First-principles data

We ran ωB97X-D3(BJ) on the exchange reaction HfH2Cl2(g) + AlH3(g) → HfH3Cl(g) + AlH2Cl(g) and found that its Hf-H distance (new bond in the first product) is 1.85 Å, its Hf-H Mayer bond order (new bond in the first product) is 0.97, its Hirshfeld charge on the Hf in the first product is 0.72 e, its Al-Cl distance (new bond in the second product) is 2.10 Å, its Al-Cl Mayer bond order (new bond in the second product) is 1.18 and its Hirshfeld charge on the Al in the second product is 0.52 e.